DFT-r2SCAN run on Rh3In3Ga (R-3m) finished: field gradient Vzz (Ga) = 7.71 ×10²¹ V/m², field gradient's asymmetry (Ga) = 0.00, quadrupole coupling size (Ga) = 31.9 MHz, highest NQR line (Ga) = 15.9 MHz
DFT-r2SCAN run on Pt6Ga2B (Fm-3m, No. 225) finished: field gradient Vzz (Ga) = 0.00 ×10²¹ V/m², field gradient Vzz (B) = 0.00 ×10²¹ V/m²
r²SCAN+rVV10 run on LiIn2SnBr5 (Cmc21) finished: field gradient Vzz (Li) = 0.035 ×10²¹ V/m², field gradient's asymmetry (Li) = 0.61, quadrupole coupling size (Li) = 0.034 MHz, highest NQR line (Li) = 0.018 MHz, field gradient Vzz (Sn) = -5.79 ×10²¹ V/m², field gradient's asymmetry (Sn) = 0.41
r²SCAN+rVV10 run on C13H11N3O3S (C2) finished: field gradient Vzz (S) = -21.5 ×10²¹ V/m², field gradient's asymmetry (S) = 0.85, quadrupole coupling size (S) = 36.1 MHz, highest NQR line (S) = 20.1 MHz